Calculated properties

monoclinic Ga3Mn2Li3O8 [Pm]; r2SCAN+U; heat of formation -2.17 eV/atom
tetragonal MnPbLi2S4 [I-42m]; r²SCAN; heat of formation -0.88 eV/atom
triclinic Pt2Ir3Ni4Ta3 [P-1]; r²SCAN; heat of formation -0.56 eV/atom
1T-VSe2 [P-3m1]; r2SCAN+rVV10; heat of formation -0.85 eV/atom
tetragonal PdCoTl2Cl6 [P4/mmm]; r2SCAN+U+rVV10; heat of formation -0.97 eV/atom
orthorhombic TaCoBa4O8 [Cmmm]; r2SCAN+U; heat of formation -2.89 eV/atom
cubic Pb2Na2S3 [I213]; r2SCAN+rVV10; heat of formation -0.91 eV/atom
trigonal GeAs4Te7 [P3m1]; optB86b-vdW; heat of formation 0.02 eV/atom
Yb5As2Te [I4/mcm]; PBE; heat of formation -1.05 eV/atom
triclinic (C2H4O2)2(Cl2) [P-1]; r2SCAN+D4; heat of formation -0.51 eV/atom
CsNaThF6 [Cc]; r²SCAN; heat of formation -3.79 eV/atom
orthorhombic Pt2Rh3Ge3 [Pbam]; r²SCAN; heat of formation -0.41 eV/atom
orthorhombic Fe2Sr2O5 [Ima2]; r2SCAN+U+rVV10; heat of formation -2.42 eV/atom [experiment: formation enthalpy = -509.6 kcal/mol (298 K)]
IrPTe [P213]; PBE; heat of formation -0.50 eV/atom
hexagonal PdRhCo6 [P-6m2]; r²SCAN; heat of formation 0.02 eV/atom
hexagonal In3Pt3Mg3Nd [P-6m2]; r²SCAN; heat of formation -0.68 eV/atom